freestanding (10$\bar{1}$0)-oriented film of wurtzite ZnO (P63mc, 6 cation layers thick), dopants in the surface cation layer: 1 Mg for Zn in a bare 2×1 cell of 34 Å² / LDA on r²SCAN+rVV10 geometries (remark: the same calculation in r2SCAN+rVV10 missed its lab check) / segregation energy from the film center, negative if favorable 0.000 eV per Mg
Pca2_1 HfO$_2$ (001) slab in vacuum (6 cation layers), polar axis along c, 1×2 supercell (52 Å²) with 2 OH⁻ adsorbed on the positive surface and 2 H⁺ on the negative surface, 1 Mg substituting for Hf and 1 oxygen vacancy, dopants in the outermost cation layer of the positive polar surface / one-shot HSE06 on r²SCAN+rVV10 orbitals and geometries (remark: the same calculation in r2SCAN+rVV10 missed its lab check; the doped film is only metastable with the dopants in the middle; includes a lasting rearrangement of the host with the dopants in the middle; includes a rearrangement of a face with the dopants in the middle) / segregation energy from the film center, negative if favorable -0.069 eV per Mg